Ca8As5P in I-4 / r2SCAN+rVV10 / interband part of Im ε(ω) at a photon energy of 3 eV: 10 / interband part of Im ε(ω) at a photon energy of 5 eV: 9.0
Na4H3Cl in R-3m / DFT (r2SCAN) / average Bader charge of Na: 0.84 e / average Bader charge of H: -0.83 e / average Bader charge of Cl: -0.88 e
KH7C3O3 in C2/m / r2SCAN+rVV10 / average Bader charge of K: 0.87 e / average Bader charge of H: 0.16 e / average Bader charge of C: 0.56 e / average Bader charge of O: -1.24 e
La3C2I3 in C222_1 / r2SCAN+rVV10 / energy above hull (E_hull): 0.0 meV atom⁻¹ / cohesive energy (E_coh): 5.32 eV/atom / mass per unit volume: 5.75 g/cm³ / energy of formation including the spin-orbit interaction: -1.251 eV/atom
Au3Ag2Mg2 in C2/m / DFT (r2SCAN) / average Bader charge of Mg: 1.60 e / average Bader charge of Ag: -0.30 e / average Bader charge of Au: -0.87 e
Ga8Cu2Ni in C2/m / DFT (r2SCAN) / unscreened plasma energy of the conduction electrons: 7.19 eV / lowest bare plasma energy over all polarisations: 6.36 eV / lowest plasmon energy: 14.31 eV / plasmonic FOM (−Re ε/Im ε) at 633 nm: 0.91 / solar absorptance αs (opaque): 21 % / fraction of daylight transmitted by a 10-nm-thick film: 14 %
SrMnC2O6 in R-3 / r2SCAN+U / elastic tensor component C15: -12.3 GPa
Ga3Pd4MgBa2 in P-4m2 / DFT (r2SCAN) / CIE L*: 83 / a* (CIELAB colour): -4 / CIELAB b* (+ yellow, − blue): 16 / chroma C*: 16
Ag3BaSi2 in C2/m / DFT (r2SCAN) / G: 28.2 GPa / Young modulus: 74.3 GPa / Poisson ratio (ν): 0.32 / mass per unit volume: 6.66 g/cm³ / bulk modulus: 66.9 GPa / universal elastic anisotropy index: 0.82
Pd2MgCa2 in C2/c / DFT (r2SCAN) / average volume per atom: 22.8 Å³/atom
Sr2BeZrS5 in Cmc21 / DFT (r2SCAN) / average Bader charge of Sr: 1.55 e / average Bader charge of Be: 1.67 e / average Bader charge of Zr: 2.22 e / average Bader charge of S: -1.40 e
Nb3CoAl3Ge2 in P-62m / DFT (r2SCAN) / Drude plasma energy ħΩ_p: 2.23 eV / RMS Fermi velocity: 3.17 ×10⁵ m/s / resistivity–mean free path product (ρλ): 32.7 ×10⁻¹⁶ Ω m² / min. plasma freq.: 1.87 eV / ωp,max: 2.81 eV / product of resistivity and electron mean free path along the most favourable axis: 20.1 ×10⁻¹⁶ Ω m²
Pt2AgB2 in I4/mmm / DFT (r2SCAN) / ε1 at 633 nm: 10 / imaginary part of the dielectric constant at a wavelength of 633 nm: 16
ZnNi2Ba2 in Immm / DFT (r2SCAN) / CIE L*: 76 / a* (CIELAB colour): 1 / CIELAB b* (+ yellow, − blue): 0.00 / chroma C*: 1
Rh3Y2Sb in P6_3/mmc / DFT (r2SCAN) (remark: metallic, and in good metals electrons carry most of the heat) / bulk-to-shear modulus ratio: 2.52 / longitudinal sound velocity vL: 4.95 km s⁻¹ / transverse sound velocity: 2.52 km s⁻¹ / Debye-averaged speed of sound: 2.82 km s⁻¹ / T_Debye: 316 K / κ_min: 0.78 W/(m K)
clinopyroxene ZnSiO3 in C2/c / DFT (r2SCAN) / elastic tensor component C11: 126 GPa / elastic tensor component C12: 45.0 GPa / elastic tensor component C13: 63.7 GPa / elastic tensor component C22: 123 GPa / elastic tensor component C23: 92.5 GPa / elastic tensor component C33: 298 GPa
Fe4LaGe6 in I-42m / DFT (r2SCAN) / DOS at EF: 0.11 per eV per atom
BiBa2TlS5 in Cmc2_1 / r2SCAN + SOC / SOC-corrected r2SCAN band gap: 0.78 eV
As2TeSe2 in C2/m / r2SCAN+rVV10 / elastic tensor component C11: 30.9 GPa / elastic tensor component C12: 11.8 GPa / elastic tensor component C13: 14.0 GPa / elastic tensor component C22: 104 GPa / elastic tensor component C23: 22.6 GPa / elastic tensor component C33: 41.3 GPa
WCr2Si6 in C222 / DFT (r2SCAN) / effective mass of electrons: 0.90 mₑ
rutile titanium(IV) oxide / GW (G₀W₀@r2SCAN) / computed minimum direct band gap: 3.38 eV / QP renormalization factor Z_VBM: 0.72 / QP weight at the CBM: 0.73 [measured: smallest direct gap 3.2 eV (rutile)]
NH4PbI3 in Pnma / r2SCAN+rVV10 / per-atom electron population of the occupied Pb(6p) states: 1.6 / band center ε_6p − E_VBM of occupied Pb states: -2.96 eV / per-atom electron population of the occupied I(5p) states: 5.4 / band center ε_5p − E_VBM of occupied I states: -1.46 eV
InTl5O4 in C2/m / r2SCAN+rVV10 / per-atom electron population of the occupied In(5p) states: 0.8 / band center ε_5p − E_VBM of occupied In states: -3.67 eV / per-atom electron population of the occupied O(2p) states: 4.9 / band center ε_2p − E_VBM of occupied O states: -2.48 eV
Al4CoSc in Cmcm / DFT (r2SCAN) / average Bader charge of Sc: 1.49 e / average Bader charge of Co: -4.06 e / average Bader charge of Al: 0.64 e